crystal, symmetry, case, functional, result
Ra2BaMoO6, "I4/m, tetragonal", -, hybrid DFT (HSE06), calculated direct band gap 3.53 eV
rubidium tetrachloropalladate, "P4/mmm, tetragonal", -, r2SCAN+rVV10, formation energy per atom -1.7 eV atom⁻¹
Ti2MoSi6, C222, compare: mixture, DFT (LDA), LDA equilibrium volume 13.31 A^3/atom; LDA formation energy -0.645 eV atom⁻¹
nickel chromate, "Cmcm, orthorhombic", -, r2SCAN+U, volume expansion upon Li insertion 3.8 %; average Li intercalation voltage 3.00 V; average Li binding energy at interstitial sites 3.00 eV atom⁻¹; number of Li atoms inserted per formula unit 1; energy above competing phases after full Li insertion 70 meV atom⁻¹
MnTa2O5F2, "C2/c, monoclinic", -, r2SCAN+U, minimum of the donor d character at the valence band edge and the acceptor d character at the conduction band edge 53 %
thallium metavanadate, "Cm, monoclinic", -, hybrid DFT (HSE06), calculated Eg 3.3 eV
MgH(BH4), "P3m1, trigonal", -, r2SCANh, calculated direct band gap 6.40 eV; calculated density 1.07 g cm⁻³; energy above the convex hull of competing phases 76 meV atom⁻¹
Cs2EuAlO4, I-4, -, DFT (PBEsol), energy to promote an f electron to empty band states (Hubbard-I limit) 8.1 eV